Simulation summary

rhombohedral ordered Ga$_{0.5}$Al$_{0.5}$N (R3m, no. 160), N-site O (next to 1 Al and 3 Ga), 1 out of 16 / PBEsol+D3 / calculated largest eigenvalue gap in the neighborhood of the Fermi level: 2.172 eV / calculated energy gap between occupied and unoccupied states: 0.000 eV
Cd2HgZnSe4 (Amm2), Sb substituting for Cd, 1 in 8 / HSE06 / calculated largest eigenvalue gap in the neighborhood of the Fermi level: 1.104 eV / calculated energy gap between occupied and unoccupied states: 0.000 eV
orthorhombic Cd$_3$PbSeTe$_3$ (Pmm2, no. 25), neutral vacant Pb site, supercell size: 32 atoms / HSE06 (remark: doubtful) / calculated largest eigenvalue gap in the neighborhood of the Fermi level: 1.413 eV / calculated energy gap between occupied and unoccupied states: 1.413 eV
triclinic GaAgBr$_2$I$_2$ (P1, no. 1) / HSE06 / calculated largest eigenvalue gap in the neighborhood of the Fermi level: 3.692 eV / calculated energy gap between occupied and unoccupied states: 3.692 eV